Calculated properties

compound & system & method & remark & result \\
\hline
thermal atomic layer deposition of Ti$_5$Si$_3$ on the Si/Ti-terminated Ti$_5$Si$_3$(0001) surface using Ti(N(CH$_3$)$_2$)_4 followed by SiH$_3$Cl & doses: 10 Pa for 2 s then 100 Pa for 10 s, with 5 s purges & a mean-field microkinetic model on rev-vdW-DF2 (worse than guessing on published processes) & this model missed its lab check; the model has no sink for the precursor's carbon, so any that stays limits growth; no growth of Ti5Si3; that may be false, as this functional puts deposition too far uphill & net Si growth per cycle (200 °C) 0.00 atoms/nm²; net Ti growth per cycle (200 °C) 0.00 atoms/nm² \\
thermal ALD of IrSi on Si-terminated IrSi(011) (axes b < a < c) from Ir(EtCp)(cod), then SiCl4, then H2 & doses: 10 Pa for 2 s then 100 Pa for 10 s then 100 Pa for 10 s, with 5 s purges, cod: 1,5-cyclooctadiene & a mean-field microkinetic model on r²SCAN+rVV10//rev-vdW-DF2 (worse than guessing on published processes) & this model missed its lab check; growth from the precursor alone may be false; the model has no sink for the precursor's carbon, so any that stays limits growth; no growth of IrSi, with solid SiC favoured; that may be false, as this functional puts deposition too far uphill; not yet steady & net Si growth per cycle (300 °C) 0.0092 atoms/nm² \\
thermal ALD of ZrSi2 on Si-terminated ZrSi2(021) (axes c < a < b) from ZrCp2Cl2, then SiCl4, then H2 & doses: 10 Pa for 2 s then 100 Pa for 10 s then 100 Pa for 10 s, with 5 s purges & a mean-field microkinetic model on RPBE//rev-vdW-DF2 (worse than guessing on published processes) & this model missed its lab check; the model has no sink for the precursor's carbon, so any that stays limits growth; no growth of ZrSi2; that may be false, as this functional puts deposition too far uphill & net Si growth per cycle (100 °C) 0.00 atoms/nm²; net Zr growth per cycle (100 °C) 0.00 atoms/nm²; net Si growth per cycle (200 °C) 0.00 atoms/nm²; net Zr growth per cycle (200 °C) 0.00 atoms/nm²; net Si growth per cycle (300 °C) 0.00 atoms/nm²; net Zr growth per cycle (300 °C) 0.00 atoms/nm² \\
thermal ALD of TiSi2 on Si-terminated C49-TiSi2(021) (axes a < c < b) from Ti(CH3)2Cp2, then SiH4 & doses: 10 Pa for 2 s then 100 Pa for 10 s, with 5 s purges & a mean-field microkinetic model on r²SCAN+rVV10//rev-vdW-DF2 (worse than guessing on published processes) & this model missed its lab check; the model has no sink for the precursor's carbon, so any that stays limits growth; no growth of TiSi2, with solid SiC favoured; that may be false, as this functional puts deposition too far uphill & net Si growth per cycle (100 °C) 0.00 atoms/nm²; net Ti growth per cycle (100 °C) 0.00 atoms/nm²; net Si growth per cycle (200 °C) 0.00 atoms/nm²; net Ti growth per cycle (200 °C) 0.00 atoms/nm²; net Si growth per cycle (300 °C) 0.00 atoms/nm²; net Ti growth per cycle (300 °C) 0.00 atoms/nm² \\